Relaxed structures from a DFT study of these cases:
- bis(ethylcyclopentadienyl)ruthenium adsorbed on a full inhibitor layer of (dimethylamino)trimethylsilane (bound by SiMe3(NMe2) → SiC5H14N* + ½ H2; 2.0 per nm²) on bare Rh(111)
- the reaction Ru(EtCp)2 → C14H17Ru* + H* (by C-H scission; Ru(EtCp)2 = bis(ethylcyclopentadienyl)ruthenium) at a full inhibitor layer of (dimethylamino)trimethylsilane (bound by SiMe3(NMe2) → SiC5H14N* + ½ H2; 2.0 per nm²) on bare Rh(111)
- the reaction [C5H14NSi]* + Ru(EtCp)2 → EtCp* + [C5H14NSi]Ru(EtCp)* (Ru(EtCp)2 = bis(ethylcyclopentadienyl)ruthenium) at a full inhibitor layer of (dimethylamino)trimethylsilane (bound by SiMe3(NMe2) → SiC5H14N* + ½ H2; 2.0 per nm²) on bare Rh(111)
- bis(ethylcyclopentadienyl)ruthenium adsorbed on a full inhibitor layer of (dimethylamino)trimethylsilane (bound by SiMe3(NMe2) → SiC5H14N* + ½ H2; 2.0 per nm²), less one molecule per cell, on bare Rh(111)
- the reaction Ru(EtCp)2 → C14H17Ru* + H* (by C-H scission; Ru(EtCp)2 = bis(ethylcyclopentadienyl)ruthenium) at a full inhibitor layer of (dimethylamino)trimethylsilane (bound by SiMe3(NMe2) → SiC5H14N* + ½ H2; 2.0 per nm²), less one molecule per cell, on bare Rh(111)
- the reaction Ru(EtCp)2 → Ru(EtCp)* + EtCp* (Ru(EtCp)2 = bis(ethylcyclopentadienyl)ruthenium) at a full inhibitor layer of (dimethylamino)trimethylsilane (bound by SiMe3(NMe2) → SiC5H14N* + ½ H2; 2.0 per nm²), less one molecule per cell, on bare Rh(111)

They can include metastable forms and reference structures, such as a clean host or a free molecule. Learned potentials proposed many of the starting structures, and made any amorphous part.

A slab (C24H46N2Rh64RuSi2, net moment 3.5 μB), relaxed in r2SCAN+rVV10 with the first 32 atoms held:
139
Lattice="10.7142 0 0 -5.3571 9.2788 0 0 0 30" pbc="T T F"
Rh 0 1.546 6
Rh 2.679 1.546 6
Rh 5.357 1.546 6
Rh 8.036 1.546 6
Rh -1.339 3.866 6
Rh 1.339 3.866 6
Rh 4.018 3.866 6
Rh 6.696 3.866 6
Rh -2.679 6.186 6
Rh 0 6.186 6
Rh 2.679 6.186 6
Rh 5.357 6.186 6
Rh -4.018 8.506 6
Rh -1.339 8.506 6
Rh 1.339 8.506 6
Rh 4.018 8.506 6
Rh 1.339 0.773 8.187
Rh 4.018 0.773 8.187
Rh 6.696 0.773 8.187
Rh 9.375 0.773 8.187
Rh 0 3.093 8.187
Rh 2.679 3.093 8.187
Rh 5.357 3.093 8.187
Rh 8.036 3.093 8.187
Rh -1.339 5.413 8.187
Rh 1.339 5.413 8.187
Rh 4.018 5.413 8.187
Rh 6.696 5.413 8.187
Rh -2.679 7.732 8.187
Rh 0 7.732 8.187
Rh 2.679 7.732 8.187
Rh 5.357 7.732 8.187
Rh 2.678 0.004 10.331
Rh 1.327 2.318 10.348
Rh 6.692 2.312 10.34
Rh 2.665 4.638 10.344
Rh 5.358 4.637 10.334
Rh -1.338 6.963 10.332
Rh 4.009 6.967 10.337
Rh 6.69 6.962 10.344
Rh 5.358 0.004 10.376
Rh 8.022 0.004 10.352
Rh 10.704 0.015 10.352
Rh 4.016 2.313 10.352
Rh 9.372 2.322 10.376
Rh -2.672 4.626 10.359
Rh -0.019 4.631 10.363
Rh 1.329 6.979 10.363
Rh 8.02 1.545 12.461
Rh 2.664 1.557 12.48
Rh 1.336 3.878 12.495
Rh 4 3.891 12.488
Rh 6.67 3.885 12.471
Rh -2.695 6.193 12.49
Rh -0.016 6.184 12.472
Rh 2.68 6.182 12.488
Rh 5.345 6.188 12.504
Rh -4.027 8.487 12.488
Rh -1.363 8.496 12.486
Rh 4.016 8.489 12.48
Rh 0.003 1.533 12.608
Rh 5.329 1.565 12.599
Rh -1.348 3.868 12.683
Rh 1.332 8.512 12.666
C 4.964 1.744 14.639
C 0.281 1.304 14.66
H 7.648 2.276 14.709
H 1.361 1.179 14.849
H 3.88 1.869 14.807
H 7.052 3.936 14.791
H 0.485 6.654 14.845
H -1.782 7.968 14.801
N -1.577 3.782 14.899
H 1.647 4.363 14.916
H -2.333 5.741 14.923
H 3.532 8.289 14.899
N 1.442 8.513 14.878
H -0.194 0.382 15.002
H 8.343 0.686 15.008
H 5.432 2.653 15.022
H 2.237 6.573 15.053
C 7.806 3.239 15.193
C 1.333 7.122 15.338
C 2.772 8.954 15.334
H -0.642 5.597 15.423
C -1.612 5.132 15.484
Si 5.419 0.224 15.576
Si -0.205 2.801 15.617
H 5.097 5.043 15.684
C -1.442 8.415 15.748
C 1.283 3.904 15.844
H -3.901 7.12 15.789
H -2.258 9.055 16.101
H 2.095 3.273 16.222
H 7.635 3.157 16.274
C 5.043 5.88 16.367
C 5.951 6.979 16.422
H 1.226 7.065 16.434
H 2.854 8.885 16.424
H -1.945 5.096 16.53
H -1.311 7.613 16.479
H 1.107 4.694 16.579
C 5.925 0.665 17.335
C 4.022 6.104 17.341
H 6.818 1.291 17.38
H 9.183 1.57 17.375
C -0.759 2.342 17.359
C 5.489 7.879 17.431
H 3.193 5.443 17.541
H -4.759 8.814 17.708
H 5.104 1.236 17.781
H 0.108 1.94 17.892
H -1.119 3.198 17.936
C 4.291 7.345 18.011
H 0.734 9.065 17.965
H 7.196 3.317 18.421
Ru 5.927 5.975 18.383
H -1.897 5.474 18.647
H -2.393 8.385 18.63
H 2.95 8.874 18.63
C 7.019 4.19 19.029
H 1.701 6.739 18.954
C 3.459 8.006 19.067
C -2.841 5.329 19.151
H -1.022 7.578 19.392
C -1.897 8.204 19.586
C 2.422 7.088 19.698
H 4.121 8.414 19.838
C 5.892 4.394 19.881
H 5.064 3.713 20.011
H -1.535 9.156 19.976
C -3.433 6.247 20.078
H 2.895 6.207 20.137
C 6.056 5.659 20.526
H 1.864 7.607 20.48
C -2.85 7.536 20.569
H -3.669 8.218 20.816
H 5.369 6.109 21.229
H -2.321 7.343 21.511

A slab (C24H46N2Rh64RuSi2, net moment 3.5 μB), relaxed in r2SCAN+rVV10 with the first 32 atoms held:
139
Lattice="10.7142 0 0 -5.3571 9.2788 0 0 0 30" pbc="T T F"
Rh 0 1.546 6
Rh 2.679 1.546 6
Rh 5.357 1.546 6
Rh 8.036 1.546 6
Rh -1.339 3.866 6
Rh 1.339 3.866 6
Rh 4.018 3.866 6
Rh 6.696 3.866 6
Rh -2.679 6.186 6
Rh 0 6.186 6
Rh 2.679 6.186 6
Rh 5.357 6.186 6
Rh -4.018 8.506 6
Rh -1.339 8.506 6
Rh 1.339 8.506 6
Rh 4.018 8.506 6
Rh 1.339 0.773 8.187
Rh 4.018 0.773 8.187
Rh 6.696 0.773 8.187
Rh 9.375 0.773 8.187
Rh 0 3.093 8.187
Rh 2.679 3.093 8.187
Rh 5.357 3.093 8.187
Rh 8.036 3.093 8.187
Rh -1.339 5.413 8.187
Rh 1.339 5.413 8.187
Rh 4.018 5.413 8.187
Rh 6.696 5.413 8.187
Rh -2.679 7.732 8.187
Rh 0 7.732 8.187
Rh 2.679 7.732 8.187
Rh 5.357 7.732 8.187
Rh 2.677 0.004 10.331
Rh 1.326 2.319 10.347
Rh 6.692 2.312 10.34
Rh 2.665 4.638 10.344
Rh 5.358 4.637 10.334
Rh -1.338 6.963 10.333
Rh 4.007 6.967 10.338
Rh 6.69 6.962 10.344
Rh 5.356 0.005 10.375
Rh 8.021 0.004 10.352
Rh 10.703 0.014 10.352
Rh 4.016 2.314 10.353
Rh 9.372 2.321 10.375
Rh -2.672 4.626 10.36
Rh -0.019 4.632 10.363
Rh 1.328 6.979 10.362
Rh 8.019 1.546 12.46
Rh 2.663 1.558 12.48
Rh 1.335 3.879 12.495
Rh 4 3.892 12.487
Rh 6.669 3.885 12.471
Rh -2.696 6.192 12.49
Rh -0.017 6.184 12.472
Rh 2.679 6.182 12.489
Rh 5.344 6.188 12.504
Rh -4.029 8.486 12.487
Rh -1.365 8.497 12.486
Rh 4.014 8.489 12.481
Rh 0.002 1.533 12.605
Rh 5.329 1.565 12.601
Rh -1.348 3.868 12.683
Rh 1.332 8.512 12.662
C 4.962 1.748 14.641
C 0.284 1.297 14.655
H 7.645 2.284 14.697
H 1.364 1.168 14.842
H 3.879 1.88 14.808
H 7.059 3.946 14.811
H 0.475 6.658 14.834
H -1.778 7.961 14.794
N -1.569 3.778 14.9
H 1.648 4.365 14.905
H -2.312 5.742 14.926
H 3.524 8.291 14.895
N 1.434 8.514 14.875
H -0.196 0.378 14.995
H 8.333 0.688 15.012
H 5.438 2.654 15.023
H 2.228 6.574 15.047
C 7.811 3.238 15.196
C 1.323 7.122 15.331
C 2.764 8.954 15.333
H -0.625 5.583 15.437
C -1.599 5.126 15.49
Si 5.412 0.225 15.575
Si -0.196 2.796 15.613
H 5.017 4.995 15.727
H -3.944 7.045 15.728
C -1.451 8.415 15.742
C 1.295 3.897 15.834
H -2.272 9.056 16.081
H 2.112 3.263 16.196
H 7.651 3.139 16.277
C 4.998 5.849 16.391
C 5.927 6.932 16.393
H 1.212 7.061 16.426
H 2.846 8.88 16.423
H -1.939 5.089 16.533
H -1.326 7.619 16.48
H 1.129 4.68 16.578
C 5.923 0.661 17.334
H 6.801 1.308 17.373
H 9.195 1.566 17.372
C -0.743 2.334 17.356
C 4.008 6.116 17.385
C 5.507 7.866 17.389
H 3.17 5.477 17.621
H -4.723 8.803 17.623
H 5.094 1.209 17.793
H 0.125 1.923 17.882
H -1.095 3.19 17.939
C 4.316 7.368 18.015
H 0.761 9.061 17.955
H 7.237 3.335 18.42
Ru 5.935 5.98 18.383
H -1.877 5.509 18.63
H -2.424 8.425 18.611
H 3.002 8.927 18.624
C 7.053 4.208 19.025
C -2.818 5.357 19.137
H 1.746 6.825 19.073
C 3.523 8.073 19.073
H -1.031 7.638 19.353
C -1.913 8.25 19.559
C 2.505 7.184 19.775
H 4.215 8.503 19.804
C 5.93 4.401 19.885
H -1.56 9.207 19.948
H 5.115 3.708 20.029
C -3.414 6.271 20.065
H 2.991 6.308 20.211
C 6.086 5.669 20.525
C -2.842 7.566 20.553
H 1.99 7.728 20.567
H -3.669 8.235 20.811
H 5.407 6.107 21.243
H -2.299 7.378 21.488

A slab (C24H46N2Rh64RuSi2, net moment 4.3 μB), relaxed in r2SCAN+rVV10 with the first 32 atoms held:
139
Lattice="10.7142 0 0 -5.3571 9.2788 0 0 0 30" pbc="T T F"
Rh 0 1.546 6
Rh 2.679 1.546 6
Rh 5.357 1.546 6
Rh 8.036 1.546 6
Rh -1.339 3.866 6
Rh 1.339 3.866 6
Rh 4.018 3.866 6
Rh 6.696 3.866 6
Rh -2.679 6.186 6
Rh 0 6.186 6
Rh 2.679 6.186 6
Rh 5.357 6.186 6
Rh -4.018 8.506 6
Rh -1.339 8.506 6
Rh 1.339 8.506 6
Rh 4.018 8.506 6
Rh 1.339 0.773 8.187
Rh 4.018 0.773 8.187
Rh 6.696 0.773 8.187
Rh 9.375 0.773 8.187
Rh 0 3.093 8.187
Rh 2.679 3.093 8.187
Rh 5.357 3.093 8.187
Rh 8.036 3.093 8.187
Rh -1.339 5.413 8.187
Rh 1.339 5.413 8.187
Rh 4.018 5.413 8.187
Rh 6.696 5.413 8.187
Rh -2.679 7.732 8.187
Rh 0 7.732 8.187
Rh 2.679 7.732 8.187
Rh 5.357 7.732 8.187
Rh -0.004 0.025 10.346
Rh 2.685 0.004 10.339
Rh -1.339 2.321 10.347
Rh 1.333 2.311 10.338
Rh 4.018 2.324 10.338
Rh -0.009 4.646 10.336
Rh 2.678 4.642 10.333
Rh 5.362 4.649 10.347
Rh -4.019 6.97 10.341
Rh 1.327 6.969 10.347
Rh 4.026 6.971 10.33
Rh 8.014 0.003 10.354
Rh 6.686 2.321 10.353
Rh -2.678 4.645 10.38
Rh -1.354 6.97 10.36
Rh 0.002 9.273 10.376
Rh 1.36 3.885 12.449
Rh 2.648 1.563 12.476
Rh 5.355 1.565 12.494
Rh 8.009 1.554 12.475
Rh -1.36 3.858 12.534
Rh 4.017 3.88 12.506
Rh -2.723 6.201 12.537
Rh -0.018 6.194 12.467
Rh 2.7 6.186 12.457
Rh 5.36 6.193 12.536
Rh 4.029 8.528 12.457
Rh -4.042 8.563 12.473
Rh 6.676 3.904 12.603
Rh -1.358 8.535 12.585
Rh 1.378 8.481 12.647
Rh -0.025 1.599 12.691
H 0.127 5.664 14.424
C -0.692 2.567 14.487
H -0.983 3.665 14.455
C -1.141 9.232 14.541
H 4.875 0.842 14.61
H 7.055 2.87 14.628
H 2.018 6.141 14.602
H 5.113 7.81 14.667
H 9.106 2.06 14.809
H 2.648 2.749 14.785
Ru 6.406 5.23 14.79
N 1.508 8.189 14.837
H 1.852 4.294 14.851
H -1.545 5.906 14.901
H 3.358 7.24 14.925
H -2.936 7.718 14.874
H 8.494 0.215 15.012
H 3.274 0.262 14.999
C -0.522 6.137 15.193
C 2.325 7.023 15.169
H 1.213 0.292 15.284
H 4.482 2.787 15.314
C 5.662 7.158 15.332
H 6.914 0.95 15.389
C -3.627 7.125 15.448
Si -0.177 7.95 15.445
C 7.521 0.057 15.488
C 2.076 3.406 15.45
C 6.651 3.203 15.599
Si 0.536 2.499 15.934
C 5.323 2.777 15.983
H -0.301 5.567 16.1
C 0.854 0.701 16.229
H 2.25 6.789 16.243
H 2.727 3.702 16.273
C 5.135 6.302 16.346
H -0.057 0.156 16.485
H 4.099 6.084 16.541
C -3.314 6.267 16.552
H 2.321 9.137 16.556
C 7.48 3.009 16.774
H 8.535 3.233 16.819
H -2.329 6.038 16.921
H 1.593 0.51 17.01
C 6.192 5.878 17.179
C 5.33 2.392 17.305
C -0.13 8.188 17.307
H 1.184 4.918 17.371
N 0.037 3.158 17.477
H 3.602 1.185 17.638
H 0.23 9.179 17.582
H -1.136 8.07 17.721
C 6.694 2.499 17.774
H 0.507 7.439 17.789
H 9.581 1.489 18.012
C 4.134 2.006 18.13
H 3.418 2.839 18.139
C 0.624 4.326 18.095
C -0.574 2.3 18.476
H 5.583 4.318 18.488
H -0.143 4.976 18.541
C 6.008 5.322 18.545
H 7.023 2.262 18.779
H 1.322 4.05 18.903
H -2.673 4.696 18.924
H 5.242 5.943 19.025
H -1.281 2.867 19.094
H 0.178 1.862 19.151
C 7.274 5.316 19.388
H -3.037 6.325 19.508
H 5.13 0.777 19.626
C 4.444 1.625 19.573
H 3.532 1.351 20.105
H 4.906 2.457 20.111
H 7.073 4.913 20.382

A slab (C24H46N2Rh64RuSi2, net moment 4.7 μB), relaxed in r2SCAN+rVV10 with the first 32 atoms held:
139
Lattice="10.7142 0 0 -5.3571 9.2788 0 0 0 30" pbc="T T F"
Rh 0 1.546 6
Rh 2.679 1.546 6
Rh 5.357 1.546 6
Rh 8.036 1.546 6
Rh -1.339 3.866 6
Rh 1.339 3.866 6
Rh 4.018 3.866 6
Rh 6.696 3.866 6
Rh -2.679 6.186 6
Rh 0 6.186 6
Rh 2.679 6.186 6
Rh 5.357 6.186 6
Rh -4.018 8.506 6
Rh -1.339 8.506 6
Rh 1.339 8.506 6
Rh 4.018 8.506 6
Rh 1.339 0.773 8.187
Rh 4.018 0.773 8.187
Rh 6.696 0.773 8.187
Rh 9.375 0.773 8.187
Rh 0 3.093 8.187
Rh 2.679 3.093 8.187
Rh 5.357 3.093 8.187
Rh 8.036 3.093 8.187
Rh -1.339 5.413 8.187
Rh 1.339 5.413 8.187
Rh 4.018 5.413 8.187
Rh 6.696 5.413 8.187
Rh -2.679 7.732 8.187
Rh 0 7.732 8.187
Rh 2.679 7.732 8.187
Rh 5.357 7.732 8.187
Rh 2.679 0.005 10.317
Rh 10.702 0.004 10.347
Rh 1.326 2.32 10.342
Rh 6.692 2.32 10.34
Rh 2.675 4.643 10.343
Rh 5.36 4.658 10.35
Rh -1.343 6.966 10.331
Rh 6.683 6.955 10.348
Rh 2.661 9.277 10.339
Rh 5.36 0.009 10.374
Rh 4.023 2.323 10.351
Rh 9.374 2.316 10.369
Rh -0.014 4.634 10.352
Rh 8.042 4.626 10.356
Rh 1.339 6.981 10.377
Rh 4.025 6.961 10.356
Rh 8.017 1.547 12.457
Rh 2.668 1.555 12.471
Rh 1.34 3.871 12.485
Rh 4.001 3.902 12.48
Rh 6.693 3.88 12.468
Rh -2.68 6.182 12.475
Rh -0.008 6.183 12.47
Rh 2.668 6.18 12.502
Rh -3.988 8.508 12.472
Rh -1.368 8.501 12.482
Rh 3.959 8.512 12.478
Rh 0.008 1.535 12.604
Rh 5.33 1.577 12.593
Rh -1.334 3.84 12.652
Rh 1.278 8.503 12.695
Rh 5.387 6.136 12.841
H 5.306 7.828 13.367
C 5.01 1.97 14.613
H 8.251 0.742 14.677
C 0.265 1.253 14.654
H 1.317 0.99 14.837
H 3.952 2.23 14.782
H 7.243 3.967 14.764
H 1.88 4.178 14.796
H -0.299 5.604 14.78
H 5.592 2.836 14.933
N -1.382 3.829 14.86
C 5.624 6.175 14.93
H -1.932 8.237 14.904
H 10.389 0.395 14.98
H -2.044 5.83 14.986
H 3.368 8.353 14.971
N 1.297 8.664 14.966
H 3.505 5.923 15.099
H 1.713 6.602 15.101
H 7.838 2.367 15.195
H 6.502 5.594 15.208
H 5.856 7.211 15.186
C 8.003 3.427 15.34
C -1.185 5.219 15.282
C 2.656 9.133 15.265
Si 5.332 0.465 15.618
Si -0.067 2.79 15.596
C 4.402 5.696 15.695
H 0.143 7.088 15.748
C 1.181 7.369 15.666
C 1.483 3.809 15.754
H 4.404 4.605 15.787
C -1.607 8.76 15.815
H 2.959 0.196 16.063
H 2.257 3.161 16.181
H 8.148 0.05 16.336
H 7.886 3.676 16.401
H 1.364 4.665 16.42
H -1.054 5.292 16.374
H -1.558 8.037 16.633
H 1.612 7.434 16.673
H 5.222 8.318 16.9
C 4.21 6.318 17.049
C 5.867 0.929 17.365
H 6.755 1.565 17.382
H 9.237 1.738 17.402
C -0.626 2.421 17.356
C 4.616 7.629 17.47
H -2.644 6.029 17.655
H 5.055 1.497 17.83
H 0.205 1.934 17.876
H -0.886 3.319 17.927
H 6.068 0.059 17.997
H 6.752 3.695 18.09
H 2.985 4.781 18.125
C 3.434 5.763 18.123
C -3.167 5.747 18.556
C 6.848 4.52 18.779
C 4.088 7.879 18.774
Ru 5.438 6.165 18.852
C 3.354 6.722 19.18
H 4.227 8.781 19.351
C -3.315 6.553 19.727
H -2.906 7.542 19.871
H 4.84 2.982 20.008
C 6.258 4.561 20.083
H 2.838 6.593 20.119
H 7.058 1.937 20.487
C 5.515 3.441 20.736
C 6.609 5.821 20.665
C 6.464 2.377 21.292
H 4.888 3.842 21.537
H 6.314 6.158 21.647
H 5.912 1.574 21.784
H 7.155 2.811 22.017

A slab (C24H46N2Rh64RuSi2, net moment 4.6 μB), relaxed in r2SCAN+rVV10 with the first 32 atoms held:
139
Lattice="10.7142 0 0 -5.3571 9.2788 0 0 0 30" pbc="T T F"
Rh 0 1.546 6
Rh 2.679 1.546 6
Rh 5.357 1.546 6
Rh 8.036 1.546 6
Rh -1.339 3.866 6
Rh 1.339 3.866 6
Rh 4.018 3.866 6
Rh 6.696 3.866 6
Rh -2.679 6.186 6
Rh 0 6.186 6
Rh 2.679 6.186 6
Rh 5.357 6.186 6
Rh -4.018 8.506 6
Rh -1.339 8.506 6
Rh 1.339 8.506 6
Rh 4.018 8.506 6
Rh 1.339 0.773 8.187
Rh 4.018 0.773 8.187
Rh 6.696 0.773 8.187
Rh 9.375 0.773 8.187
Rh 0 3.093 8.187
Rh 2.679 3.093 8.187
Rh 5.357 3.093 8.187
Rh 8.036 3.093 8.187
Rh -1.339 5.413 8.187
Rh 1.339 5.413 8.187
Rh 4.018 5.413 8.187
Rh 6.696 5.413 8.187
Rh -2.679 7.732 8.187
Rh 0 7.732 8.187
Rh 2.679 7.732 8.187
Rh 5.357 7.732 8.187
Rh 10.705 0.01 10.344
Rh 1.328 2.321 10.342
Rh 6.693 2.315 10.343
Rh 2.672 4.643 10.332
Rh 5.359 4.647 10.336
Rh -1.347 6.969 10.333
Rh 4.022 6.963 10.345
Rh -2.682 9.277 10.335
Rh 5.359 0.005 10.379
Rh -1.34 2.323 10.375
Rh 4.02 2.315 10.353
Rh -0.016 4.638 10.352
Rh 8.041 4.628 10.356
Rh 1.333 6.984 10.376
Rh 6.679 6.956 10.353
Rh 2.666 9.277 10.353
Rh 2.665 1.565 12.48
Rh 8.022 1.555 12.464
Rh 1.341 3.878 12.483
Rh 3.993 3.885 12.461
Rh 6.686 3.875 12.465
Rh -2.698 6.162 12.487
Rh -0.004 6.192 12.473
Rh 2.664 6.195 12.482
Rh -4.067 8.508 12.496
Rh -1.338 8.521 12.505
Rh 4.008 8.493 12.47
Rh 0.01 1.541 12.608
Rh 5.336 1.573 12.609
Rh -1.336 3.861 12.653
Rh 5.329 6.162 12.666
Rh 1.31 8.522 12.708
H -2.717 7.734 13.423
C 5.06 1.937 14.641
H 8.346 0.872 14.747
C 0.336 1.37 14.663
H -0.255 5.691 14.75
C 5.03 5.989 14.716
H 1.405 1.159 14.836
H 3.992 2.133 14.827
H 1.905 4.361 14.831
H 3.54 8.477 14.834
H 5.593 2.845 14.934
N -1.369 3.933 14.861
H 7.268 4.218 14.853
H -2 5.937 14.93
H 3.966 6.203 14.866
H -0.208 0.508 15.05
H 5.175 4.945 15.018
N 1.458 8.7 14.976
H 7.768 2.547 15.145
H 2.019 6.674 15.11
H 5.994 7.892 15.055
H -1.709 8.155 15.185
C 2.815 9.196 15.245
C -1.152 5.327 15.252
C 8.006 3.582 15.36
Si -0.032 2.911 15.596
C 5.866 6.93 15.571
C 1.397 7.392 15.65
Si 5.507 0.488 15.686
H 6.881 6.541 15.686
H 0.381 7.037 15.668
C 1.513 3.948 15.773
C -1.369 8.737 16.044
H 2.291 3.289 16.175
H 8.366 0.004 16.322
H 3.179 0.154 16.291
H -1.036 5.429 16.343
H 7.936 3.763 16.439
H 1.378 4.771 16.48
H 1.768 7.471 16.68
C 5.253 7.216 16.917
H -1.238 8.07 16.9
H 3.697 5.627 17.157
H 6.996 1.716 17.315
C 6.146 1.036 17.372
H 9.329 1.821 17.427
C -0.587 2.562 17.36
C 4.171 6.517 17.543
H -4.378 9.064 17.545
C 5.567 8.335 17.753
H 5.336 1.567 17.883
H 0.268 2.157 17.91
H -0.913 3.461 17.892
H 6.435 0.193 18.006
H 6.847 3.841 18.222
H -2.066 5.872 18.272
C 3.816 7.205 18.745
Ru 5.868 6.503 18.906
C 4.684 8.334 18.876
C 6.935 4.607 18.978
C -2.832 5.674 19.008
H 3.032 6.924 19.431
H 4.47 3.447 19.609
H 4.666 9.062 19.673
C 6.091 4.713 20.128
C -3.079 6.446 20.184
H 6.285 1.985 20.544
C 5.017 3.745 20.509
H -2.528 7.32 20.497
C 6.536 5.85 20.875
C 5.583 2.503 21.2
H 4.296 4.243 21.162
H 4.788 1.804 21.466
H 6.106 6.196 21.803
H 6.118 2.775 22.112

A slab (C10H28N2Rh64Si2, net moment 3.6 μB), relaxed in r2SCAN+rVV10 with the first 32 atoms held:
106
Lattice="10.7142 0 0 -5.3571 9.2788 0 0 0 25" pbc="T T F"
Rh 0 1.546 6
Rh 2.679 1.546 6
Rh 5.357 1.546 6
Rh 8.036 1.546 6
Rh -1.339 3.866 6
Rh 1.339 3.866 6
Rh 4.018 3.866 6
Rh 6.696 3.866 6
Rh -2.679 6.186 6
Rh 0 6.186 6
Rh 2.679 6.186 6
Rh 5.357 6.186 6
Rh -4.018 8.506 6
Rh -1.339 8.506 6
Rh 1.339 8.506 6
Rh 4.018 8.506 6
Rh 1.339 0.773 8.187
Rh 4.018 0.773 8.187
Rh 6.696 0.773 8.187
Rh 9.375 0.773 8.187
Rh 0 3.093 8.187
Rh 2.679 3.093 8.187
Rh 5.357 3.093 8.187
Rh 8.036 3.093 8.187
Rh -1.339 5.413 8.187
Rh 1.339 5.413 8.187
Rh 4.018 5.413 8.187
Rh 6.696 5.413 8.187
Rh -2.679 7.732 8.187
Rh 0 7.732 8.187
Rh 2.679 7.732 8.187
Rh 5.357 7.732 8.187
Rh 2.68 0.005 10.333
Rh 8.023 0.005 10.349
Rh 1.329 2.321 10.347
Rh 6.693 2.312 10.341
Rh 2.666 4.639 10.343
Rh 5.356 4.637 10.332
Rh -1.338 6.965 10.332
Rh 4.009 6.969 10.335
Rh 6.691 6.964 10.342
Rh -0.009 0.017 10.351
Rh 5.361 0.003 10.38
Rh -1.342 2.324 10.377
Rh 4.018 2.312 10.355
Rh -0.02 4.633 10.363
Rh 8.041 4.627 10.358
Rh 1.329 6.98 10.367
Rh 2.666 1.556 12.482
Rh 8.019 1.551 12.462
Rh 1.336 3.881 12.493
Rh 4.002 3.892 12.487
Rh 6.67 3.882 12.473
Rh -2.699 6.196 12.484
Rh -0.013 6.188 12.474
Rh 2.679 6.184 12.49
Rh 5.346 6.187 12.497
Rh -4.025 8.489 12.486
Rh -1.359 8.498 12.489
Rh 4.021 8.489 12.475
Rh 0.004 1.541 12.604
Rh 5.336 1.563 12.605
Rh -1.362 3.866 12.68
Rh 1.338 8.505 12.684
C 5.002 1.751 14.649
C 0.33 1.382 14.655
H 8.4 0.796 14.835
H 1.417 1.296 14.825
H 3.916 1.839 14.822
H 7.069 4.035 14.842
H 3.637 8.418 14.833
N -1.554 3.861 14.891
H 1.679 4.428 14.874
H -1.677 7.988 14.887
N 1.546 8.568 14.903
H -0.105 0.451 15.024
H 7.643 2.372 14.966
H 5.439 2.686 15.004
H -0.632 5.738 14.957
H -2.389 5.786 15.034
H 2.399 6.65 15.059
H 0.641 6.692 15.158
C 7.829 3.386 15.303
C 2.875 9.089 15.258
C -1.499 5.246 15.378
C 1.541 7.205 15.457
Si 5.517 0.264 15.61
Si -0.172 2.881 15.603
C 1.312 3.99 15.812
C -1.316 8.427 15.827
H 2.123 3.366 16.203
H -2.131 9.046 16.215
H 3.013 9.114 16.347
H 7.712 3.445 16.393
H 1.139 4.796 16.528
H -1.468 5.286 16.477
H -1.14 7.623 16.544
H 1.615 7.223 16.555
C 6.061 0.746 17.346
C -0.715 2.426 17.347
H 6.856 1.494 17.356
H 9.181 1.705 17.373
H 5.198 1.188 17.853
H 0.139 1.964 17.851
H -1.012 3.294 17.943
H 1.033 9.174 17.948
